Computed values

At the rev-vdW-DF2 level, the band of the rock of CH2 bonded to C and Si (mixed with the rock of CH3 bonded to C; rock of CH2 bonded to two C; one mode per cell) at the reacting site after the step O-H* + Si(nPr)Cl3 → O-Si(nPr)Cl2* + HCl on α-cristobalite SiO2(101) with 4.9 single silanols per nm² (1.6 nm² cell) (remark: such values missed their lab check in r2SCAN+rVV10; the product may have lower forms) shows an ω_harm of 796 cm⁻¹.
At the PBEsol level, the band of the rock of CH3 bonded to N (the highest in wavenumber of 3 such; one mode per cell) at the reacting site before the step NMe2* + H* → HNMe2 (earlier: HNMe2 dissociates at a bond to H) on bare ruthenium (0001) substrate (cell covering 1.0 square nanometres) (remark: such values missed their lab check in r2SCAN+rVV10) shows an ω_harm of 1159 cm⁻¹.
At the RPBE at r²SCAN's lattice level, an aluminum–carbon defect pair (Al_Si–C_Si) in 4H-carborundum (4H polytype, charge -1, C1 symmetry, local vibrational mode: the 3rd highest of 3, mostly of atoms other than the defect's C, in a phonon gap) (remark: its lab check passed, but had no case like this) shows a harmonic vibrational wavenumber of 680 cm⁻¹.
At the RPBE at r²SCAN's lattice level, a carbon–phosphorus defect pair (C_Si–P_Si) in beta-trisilicon tetranitride [P6_3/m] (charge 0, C1 symmetry, local vibrational mode: the 3rd highest of 4, mostly of atoms other than the defect's P and C, in a phonon gap) (remark: its lab check passed, but had no case like this) shows a harmonic vibrational wavenumber of 816 cm⁻¹.
At the PBEsol level, the band of the C-H stretch of CH2 bonded to C and N (the higher in wavenumber of 2 such; one mode per cell) at the reacting site after the step Si-H* + Hf(NEtMe)4 → Si-NEtMe* + HfH(NEtMe)3 on 2×1-reconstructed (100) face of silicon with one hydrogen atom chemisorbed on every dimer atom (cell covering 1.2 square nanometres) (remark: the product may have lower forms) shows an ω_harm of 2917 cm⁻¹.
At the HSE06 at r²SCAN's lattice level, a hydrogen interstitial defect (H_i) in rutile germanium(IV) oxide (charge +1, Cs symmetry, local vibrational mode: the highest of 4, mainly a stretch of O-H) (remark: rough, as the stretch pulls hard on its neighbours) shows a harmonic vibrational wavenumber of 3384 cm⁻¹.
According to r2SCAN, N on S's site next to Nb on Mo's site in 2H-MoS2 [P63/mmc] (2H polytype, at the measured lattice, charge 0, Cs symmetry, local vibrational mode: the highest of 4) has a harmonic vibrational wavenumber of 610 cm⁻¹ and a harmonic frequency ω with nitrogen-15 substituted for the defect's nitrogen-14 atom of 592 cm⁻¹.
At the PBEsol at r²SCAN's lattice level, a carbon–magnesium defect pair (C_O–Mg_Hf) in baddeleyite-type hafnium(IV) oxide (charge +2, at a 3-fold site of O, C1 symmetry, local vibrational mode: the 3rd highest of 3) (remark: its lab check passed, but had no case like this; may lie within the host's longitudinal optical band) shows a harmonic vibrational wavenumber of 808 cm⁻¹.
According to PBEsol at r²SCAN's lattice, a boron–hydrogen defect pair (B_Al–H_i) in aluminium nitride (charge -1, Cs symmetry, local vibrational mode: the 2nd highest of 5, a bend or wag of H across its bond to B) has a harmonic vibrational wavenumber of 1622 cm⁻¹.
According to PBEsol at r²SCAN's lattice, an iron–hydrogen defect pair (Fe_Ga–H_i) in monoclinic gallium sesquioxide (charge +1, at a 6-fold site of Ga, Cs symmetry, local vibrational mode: the 2nd highest of 3, a bend or wag of H across its bond to O) has a harmonic vibrational wavenumber of 1404 cm⁻¹.
According to PBEsol at r²SCAN's lattice, a titanium–hydrogen defect pair (Ti_Hf–H_i) in hafnium zirconate [Pc] (polar orthorhombic phase, Hf and Zr in alternate (001) planes, charge +1, C1 symmetry, local vibrational mode: the highest of 2, mainly a stretch of O-H) has a harmonic vibrational wavenumber of 3437 cm⁻¹.
At the PBEsol level, the band of the rock of CH2 bonded to C and N (mixed with the rock of CH3 bonded to C; rock of CH3 bonded to N; the higher in wavenumber of 2 such; 2 modes per cell) at the reacting site after the step O-H* + Hf(NEtMe)4 → O-Hf(NEtMe)3* + HNEtMe on OH/H-terminated Ge(100)-(2×1) (one of each per dimer, all OH on the same side of the dimer row) (cell covering 1.3 square nanometres) (remark: the product may have lower forms) shows an ω_harm (intensity-weighted mean) of 1113 cm⁻¹.